compound	space group	case	method	remark	result	lab value
GeIn2Te4	-	I substituting for Te (3-fold site) in a sheet, 1 in 16	r2SCAN	-	density of states within about 0.4 eV of the Fermi energy 0.207 states/eV per atom	-
AlIn4P5	R3m, rhombohedral	Ge incorporated on the P sublattice (Ge_P) (site 1 of 5), 5% Ge substitution	PBEsol	doubtful	total spin moment ms of the cell 0.451 μ_B; max. atomic spin moment ms 0.059 μ_B	-
Cd3ZnLi4P4	P-43m, cubic	-	PBE	-	signed birefringence (nε − nω) 0.000	-
chalcopyrite copper indium selenide	-	-	PBE+D3(BJ)	doubtful: it includes the strain energy of another functional's geometry	E_f -0.38 eV/atom	formation enthalpy = -200 kJ/mol
SnSi2Ge3	Pmn21	(100) surface, 6.2 Å film, hydrogen-capped	HSE06@PBE	-	electron affinity 3.00 eV	-
Ti4CN3	C2/m, monoclinic	(010)-oriented surface, 7.5-Å-thick slab	r2SCAN	-	work function 3.24 eV	-
molybdic anhydride (MoO3)	R-3m, rhombohedral	-	PET-OMAD-S (machine-learned potential)	-	Γ-point frequency of the computational cell's topmost phonon branch 967.9 1/cm	-
SnAlN2H	P-6m2, hexagonal	neutral Sn on the Al site (Sn_Al), 30-atom host supercell	rSCAN	doubtful	total spin moment ms of the cell 0.187 μ_B; max. atomic spin moment ms 0.037 μ_B	-